DFT results

We ran r2SCAN+rVV10 on Cu3Au(111)/LiTaO3(11−20) (lithium niobate structure) (remark: this method failed a lab check: a work of adhesion's change between two substrates) and found that its work of separation is 0.81 J/m², its work of adhesion (at most twice the metal's surface energy) is 0.81 J/m² and its contact angle is 120 degrees.
When C6H3ClN3S2Se2 (P212121) is calculated with r2SCAN+rVV10, the energy above hull is 355 meV/atom, the cohesive energy is 4.58 eV/atom and the density is 2.54 g/cm³.
We ran r2SCAN+rVV10 with HSE06 band edges on N on S's site in rock-salt BaS (Fm-3m) (remark: further charges may be stable) and found that its unpaired electrons (charge +3) is 2.
When InBiBa2Se5 (Cmc21) is calculated with r2SCAN+rVV10, the rms displacement at 298 K (Ba, a) is 0.096 Å, the rms displacement at 298 K (Ba, b) is 0.118 Å, the rms displacement at 298 K (Ba, c) is 0.118 Å, the rms displacement at 298 K (Bi, a) is 0.104 Å, the rms displacement at 298 K (Bi, b) is 0.109 Å and the rms displacement at 298 K (Bi, c) is 0.113 Å.
We ran r2SCAN+SOC on CrMgRbCl6 (P312) and found that its orbital moments (spins along c, Cr) is -0.016 μB and its orbital moments (spins along [1 −1 0], Cr) is -0.017 μB.
When AuAgY2Se4 (P-6m2) is calculated with r2SCAN+rVV10, the field gradient Vzz (Au) is -41.1 ×10²¹ V/m² and the field gradient's asymmetry (Au) is 0.00.
We ran r²SCAN on IrRh3La2 (R-3m) and found that its field gradient Vzz (Ir) is -24.5 ×10²¹ V/m², its field gradient's asymmetry (Ir) is 0.00, its quadrupole coupling size (Ir) is 484 MHz and its highest NQR line (Ir) is 242 MHz.
We ran r²SCAN on AgRu2(P2O7)2 (P-1) (at 300 K) and found that its frequency below which heat is carried (50%) is 134 cm-1.
When IrYO5(110) surface (C2/c) (outermost layer a half layer of O, subsurface O and O) is calculated with r²SCAN, the work function is 6.74 eV.
We ran r2SCAN+rVV10 on CdIn4As4Se (R3m) and found that its rms displacement at 298 K (Se, c) is 0.112 Å and its rms displacement at 298 K (Se, perpendicular to c) is 0.127 Å.
When K5CuSb2 (R-3m) is calculated with r2SCAN+SOC (remark: The undoped crystal's own electrons and holes change the coefficient by 10 μV/K or more up to 10¹⁸ per cm³ at 900 K, and the second set's often at heavier doping and lower temperature too. Those values hang on the gap, and on giving electrons and holes the same relaxation time. r2SCAN usually makes a gap too narrow. HSE06 gives these bands a gap of 1.34 eV), the undoped Seebeck coefficient (a, 600 K) is -915 μV/K and the undoped Seebeck coefficient (c, 600 K) is -960 μV/K.
We ran r²SCAN on IrNiYLa (Amm2) and found that its quadrupole coupling size (Ir) is 277 MHz and its highest NQR line (Ir) is 153 MHz.
When Pd on Hf's site in amorphous HfO2 (mean over sites) is calculated with r²SCAN (remark: the same calculation in HSE06 failed its lab check; a learned potential made the glass), the transition level above valence band (-2/-4) is 2.79 eV.
When BaMnP2O8 (P-3) is calculated with r2SCAN+SOC, the magnetic anisotropy constant is 0.020 MJ/m³ and the magnetic anisotropy energy is 0.019 meV per magnetic atom.
We ran r²SCAN on WTi2 (P-3m1) (remark: The state that began with all its spins parallel has lost its moments, and lies 10.0 meV per spin above this order in r2SCAN, which is far less than parallel spins do in the model. So its spins don't follow the model, and none of these values can be relied on) and found that its slowest magnon speed is 45 km/s.
We ran r²SCAN on Sn2Ir2Ba2N (C2/m) and found that its quadrupole coupling size (Ir) is 155 MHz and its highest NQR line (Ir) is 89.4 MHz.
When Hf(0001) on LaScO3(010) (orthorhombic perovskite structure) is calculated with r2SCAN+rVV10 with HSE06 band edges, the electron barrier is 1.78 eV.
We ran r²SCAN on Al5La3S12 (Ia-3d) (at 300 K) and found that its four phonon percent of heat carrying phonons scattering is 3 and its tunnelling percent of conductivity is 15.
When Ga2Sr5N4 (Cmce) is calculated with r²SCAN, the nearest neighbours (Ga–N) is 1.94 Å and the nearest neighbours (Sr–N) is 2.56 Å.
We ran r²SCAN on Sr2BaGe (Cmcm) and found that its states at Fermi level is 0.28 per eV per atom and its unenhanced Sommerfeld coefficient is 2.64 mJ/(mol K²).
We ran r2SCAN+SOC on CrScCsCl6 (C2) and found that its orbital moments (spins along b, Cr) is -0.009 μB.
When the K self-interstitial (K_i) in ScKO2 (R-3m) (in the growth that favours it most) is calculated with r2SCAN with HSE06 band edges (remark: further charges may be stable), the formation energy with Fermi level at valence band top (charge +1) is 0.83 eV and the formation energy with Fermi level at valence band top (charge 0) is 5.69 eV.
We ran r2SCAN+rVV10 on 1L-WSe2 supported on Pd(110) and found that its change of vacuum level on adding the sheet is -0.312 eV.
We ran r2SCAN+rVV10 shifted to the HSE06 gap on C17H12F4O (P-1) and found that its Abbe number is 10.